GGA-PBE run on Zn6P3I2Cl, isolated sheet (remark: doubtful) finished: electron affinity χ = 3.04 eV
GGA-PBEsol run on intermetallic Ni3Al4 [C2/m, No. 12] finished: V/N = 12.4 Å³/atom
WC run on Ge5STe4 [Cm], neutral Te vacancy (site 4 of 4), 30-atom cell finished: calculated largest energy gap near the Fermi level = 0.280 eV, calculated energy gap between occupied and unoccupied states = 0.086 eV
DFT-LDA run on Hf3SSe5 [R3, No. 146], isolated sheet, 2 layers thick finished: electron affinity χ = 5.31 eV
r²SCAN+rVV10 run on Pt2Ni2SiGe3 [Pm, No. 6], neutral germanium-on-nickel antisite (next to 4 Ge, 4 Pt and 2 Si), 32-atom supercell, elemental reference states (remark: doubtful: it includes the strain energy of another functional's geometry) finished: formation enthalpy = 2.47 eV
GGA-PBEsol run on SiSn [P63/mmc, No. 194], (11-20)-oriented surface, 3.8 Å thick film finished: workfunction = 4.80 eV
MS2 run on rubidium gold sulfide RbAuS, (100)-oriented film, with a thickness of about 10 Å finished: ionization potential (IP) = 4.31 eV
LAK run on SnGe2O6 [C2/c, No. 15] (remark: doubtful: it includes the strain energy of another functional's geometry) finished: formation energy = -1.84 eV per atom
r²SCAN run on Ba2Sr2Hf3ZrO12 [P-1, No. 2] finished: me* = 0.57 m0
GGA-PBEsol run on ruthenium cobalt silicide RuCoSi2 [P21, No. 4], neutral cobalt-site vacancy, supercell size: 32 atoms (remark: doubtful) finished: total magnetization of the cell = 3.312 μ_B
GGA-PBE run on intermetallic Co4Al3Fe [Im-3m, No. 229] finished: Hill shear modulus = 84.50 GPa, Young's modulus (Voigt–Reuss–Hill average) = 220.2 GPa, maximum zone-centre phonon frequency ω_max of the modelled cell = 386.0 cm^-1, highest spin magnetic moment among all atomic sites = 2.666 μ_B, ΔE_mix vs. Pm-3m CoFe and Pm-3m CoAl = 6.680 meV/atom
GGA-PBE run on Sc2O3 [R-3c], Pb substituting for Sc, 3.57% Pb finished: lattice parameter along the a axis = 5.386 angstrom, c = 14.37 angstrom, mean distance between the dopant and its 6 nearest neighbours = 2.350 angstrom, volume change per atom = 1.230 %